We ran LAK on r2SCAN geometries on a Ga atom (neighbours O at 1.81, 1.86 and 1.88 Å; nearest metal Zn at 2.68 Å; 1.88 Å from the defect) with the most spin in its sphere at an O vacancy holding one H (charge 0; as H on metal; the missing O was bonded to 1 In, 1 Ga and 1 Zn; nearest metals Ga at 1.9 Å, Zn at 1.9 Å, In at 2.5 Å, Ga at 2.6 Å and In at 2.9 Å) in amorphous InGaZnO4 (remark: a learned potential made the glass; it may ionize in a larger cell; this form is never the stable one in HSE06) and found that its net s spin on the atom (in its PAW sphere) is 0.109 electrons, its net p spin on the atom (in its PAW sphere) is 0.123 electrons and its net d spin on the atom (in its PAW sphere) is 0.007 electrons.